DFT results

orthorhombic MgSiN2 (space group Pna21), -0.8% uniaxial strain along [001] by HSE -> me* 0.37 m₀
Li5PS (space group P4/mmm, No. 123) by PBEsol+D3(BJ) -> me* 0.52 m₀
SrMg4O5 (space group C2/m, No. 12), (001) in-plane biaxial strain of +1.5% by GGA-PBEsol -> me* 0.33 m₀
GeSi13 (space group Cm, No. 8), under uniaxial strain of -1.6% in the [010] direction by GFN1-xTB (tight binding) (remark: doubtful: the gap is so narrow that the bands may be inverted) -> me* 0.35 m₀